Calculated properties

bare TiN(100) slab, reaction C4H10O3P* + H2 → BuPO3H2 + H* at a full inhibitor layer of butylphosphonic acid (bound by BuPO3H2 → PC4H10O3* + ½ H2; 5.6 per nm²), 1.78 nm² surface unit cell by r²SCAN+rVV10 (remark: this method missed its lab check on layers' densities and losses; a higher saddle may lie on the way) → transition-state energy (relative to the separated reactants) 2.65 eV, largest barrier from a minimum on the path itself 1.45 eV
a-HfO2 slab with 6.7 surface OH per nm², HfCl4 adsorbed on a full inhibitor layer of p-toluidine (bound by toluidine + OH* → C7H8N* + H2O; 4.2 per nm²), 1.19 nm² surface unit cell by r²SCAN+rVV10 (remark: one patch of a glass that a learned potential made) → shortest distance from the molecule's Cl to an inhibitor's H 2.74 Å, height of the precursor's Hf above the undisturbed layer's top heavy atom 2.3 Å, net Bader charge of the adsorbed molecule 0.01 e
clean (111) surface of copper, reaction HfCl4 → HfCl3* + Cl* at a full inhibitor layer of thiophene (bound by thiophene → C4H3S* + ½ H2; 4.7 per nm²), less one molecule per cell,, 1.48 nm² slab cell, gas phase at 10 Pa by transition-state theory on r²SCAN+rVV10 (remark: not checked against measurements; an unconfirmed saddle; the inhibitors move aside, over an unknown barrier; the product can fall back, so it assumes a further step that takes 1 s; with estimated vibrations) → log10 of the net rate per site in s⁻¹, ignoring competing reactions (150 °C) -7.4, log10 of the net rate per site in s⁻¹, ignoring competing reactions (250 °C) -8.3, log10 of the net rate per site in s⁻¹, ignoring competing reactions (350 °C) -8.9
a-SiO2 slab with 4.1 surface OH per nm², reaction O-[C3H9Si]* + TiBr4 → O-TiBr3* + [C3H9Si]Br at a full inhibitor layer of (dimethylamino)trimethylsilane (bound by SiMe3(NMe2) + H* → SiC3H9* + C2H7N; 2.8 per nm²), 1.45 nm² slab cell, gas phase at 10 Pa by transition-state theory on r²SCAN+rVV10 (remark: not checked against measurements; one patch of a glass that a learned potential made; the slab has a lower form; with estimated vibrations) → log10 of the net rate per site in s⁻¹, ignoring competing reactions (250 °C) -16.1, log10 of the net rate per site in s⁻¹, ignoring competing reactions (400 °C) -12.7, log10 of the net rate per site in s⁻¹, ignoring competing reactions (550 °C) -10.5